MS2 predicts that ScBiFe$_{2}$O$_{6}$ (scandium bismuth iron oxide) (space group #146) (ferromagnetic) (remark: doubtful: it includes the strain energy of another functional's geometry) has a ΔE$_{f}$ of -1.92 eV atom⁻¹. PBEsol predicts that HfMoN$_{2}$ (hafnium molybdenum nitride) (space group #187) (under 9 GPa pressure) has a volume change of -2.677 %. SCAN gives Li2NdIn (space group Fm-3m) (remark: not the ground state) a largest local spin magnetic moment μ$_{spin}$ of 2.795 Bohr magnetons. r2SCAN predicts that Ba$_{2}$TiSnO$_{6}$ (barium titanium tin oxide) (space group #38) (+2% strain applied along the [001] axis) has a V/N of 13.8 Å3/atom. PBE gives SnGeSi$_{2}$O$_{8}$ (space group #143) a V/N of 18.7 Å3/atom. PET-MAD-S 1.6 (machine-learned potential) gives Ru$_{3}$AuAlB$_{7}$ (ruthenium gold aluminum boride) (space group #6) (under biaxial strain of -1% in the (001) plane) a strain-induced change in total energy of 0.473 meV per atom and an average in-plane normal stress (+ tensile, − compressive) of -2.886 GPa. PET-OMAD-S (machine-learned potential) gives In$_{3}$BP$_{2}$As$_{2}$ (space group #25) a V/N of 22.5 Å3/atom. Measurements on BeSe (zincblende, F-43m) find a smallest direct gap of 5.5 eV (direct gap at zone centre). GW (G0W0@PBE) predicts that beryllium selenide (space group #136) has a calculated lowest direct band-gap energy E$_{dir}$ of 4.644 eV. HSEsol predicts that La$_{2}$MnAlO$_{6}$ (lanthanum manganese aluminum oxide) (space group #123) has a calculated bandgap energy of 0.00 eV. r2SCAN predicts that intermetallic WFe (space group #65) has a density of electronic states g(E) within roughly 0.4 eV on either side of the Fermi level of 0.651 states/eV per atom and a largest local spin magnetic moment μ$_{spin}$ of 2.442 Bohr magnetons. Experimentally, Mg0.5Zn0.5O (alloy) has a band gap of 4.5 eV (film). LDA (VWN) predicts that ordered Mg$_{0.5}$Zn$_{0.5}$O (space group #65) (under biaxial strain of -1.6% in the (001) plane) has a calculated bandgap energy of 1.88 eV. PBEsol gives In$_{2}$Al$_{2}$S$_{3}$Se (space group #6) ((010)-plane biaxial strain: +1.5%, cell clamped out of plane) an electron effective mass m* of 0.37 m_e.